Calculated properties

Within GFN1-xTB (tight binding), InAlP2 (space group P-4m2, No. 115) is found to have a volume of 23.8 Å^3/atom.